Ca4ZrN4 (P-1) by r2SCAN+rVV10 -> shear modulus 43 GPa, E 113 GPa
ZrSnF6 (P2/c) by r2SCAN+rVV10, averaged at 300 K -> direction-averaged hole mass 1.65 m₀
Ga4SnSb2Te (I-42m), temperature: 900, bands: hse06, doping: 20 by Boltzmann transport with scattering in proportion to the density of states (r2SCAN's bands fitted to HSE06's, with spin-orbit coupling) -> Seebeck coefficient α with DOS-proportional scattering at an n-type carrier density of 10²⁰ cm⁻³ and 900 K -16 μV K⁻¹, thermoelectric power for 10²⁰ holes/cm³ at 900 K in the DOS scattering model 116 μV K⁻¹
Gd3YO6 (R-3) by Boltzmann equation in r2SCAN -> relative coherence contribution to the lattice thermal conductivity at 300 K (BTE, r2SCAN) 3.70 %, average frequency-normalised phonon broadening at 300 K at the r2SCAN level 1.7 %
Sr2Zn3(PO4)2(TeO3)2 (102) surface (P2_1/c) by r²SCAN (remark: perhaps lowered by a distortion) -> surface energy γ 0.85 J m-2
shirokshinite (KNaMg2Si4O10F2) by derived from AMSET without the carriers' screening of phonons (r2SCAN's bands fitted to HSE06's, with spin-orbit coupling), and from the phonons' Boltzmann equation (r2SCAN) -> peak n-type ZT at 600 K with the lattice thermal conductivity scaled from 300 K 0.0163
MnIrBr6 (001) surface (C2) by r²SCAN -> E_vac − EF 6.31 eV
Mg3Au2Hg (P4/mmm) by r²SCAN -> magnetic moment 0.00 μB per atom
Y5Pb3 (0001) surface (P6_3/mcm) by r²SCAN -> surface energy γ 1.01 J m-2
chalcopyrite ZnSnP2 (I-42d), (213) surface by r²SCAN (remark: may be polar) -> surface energy γ 0.98 J m-2
Fe3Pd (Fm-3m) by r²SCAN -> largest atom-resolved magnetic moment 3.17 Bohr magnetons, saturation magnetic polarisation Js 2.09 T, abs(P(EF)) 57 %, energy gain of the FM state over the most stable alternative spin configuration 171 meV per magnetic atom
Cu2CdSnSe3S (Cm) by Boltzmann equation in r2SCAN -> relative coherence contribution to the lattice thermal conductivity at 300 K (BTE, r2SCAN) 1.99 %, average frequency-normalised phonon broadening at 300 K at the r2SCAN level 4.0 %
Dy2VO5 (Pnma) by r2SCAN+U (remark: 4f moments left out) -> magnetic moment 0.00 μB per atom
Y5Te8 (C2/m) by r2SCAN+rVV10 -> density 5.24 g/cm^3, formation energy ΔEcp relative to the most competing phases 81 meV per atom, atomization energy per atom 4.74 eV atom⁻¹, density of states at the Fermi level 0.41 per eV per atom
chalcopyrite cadmium germanium phosphide by r²SCAN -> density 4.57 g/cm^3, formation energy ΔEcp relative to the most competing phases -18 meV per atom, atomization energy per atom 3.10 eV atom⁻¹; vs experiment: density 4.62 g/cm³ (chalcopyrite, from lattice constants)
K2Ni3Se4 (Fddd) by r2SCAN+rVV10 -> lattice contribution to the thermal conductivity along a at 300 K (Boltzmann transport, r2SCAN functional) 2.14 W/mK, κph(300 K) parallel to b from the Peierls–Boltzmann equation at the r²SCAN level 2.19 W/mK, κL along c at 300 K (r2SCAN-BTE) 0.56 W/mK, cutoff MFP giving half of the total lattice thermal conductivity at 300 K by the BTE with the r2SCAN meta-GGA 14.4 nm, lattice contribution to the thermal conductivity at 300 K (directional average, single isotope per element, r2SCAN + BTE) 1.66 W/mK, four-phonon scattering fraction for heat-carrying modes at 300 K from the Boltzmann transport equation with r2SCAN 12.2 %